Calculated properties

HSE06 hybrid DFT predicts that BaNbNO2 (P4mm) has an energy of formation of -2.41 eV/atom.

HSE06+D3(BJ) gives ordered SrGa₀.₅Al₀.₅ (#160) (remark: doubtful: differences from other cells or methods may come from unequal k-meshes, smearings or other settings) a lowest optical phonon at the zone centre (negative if imaginary) of 78.20 cm⁻¹.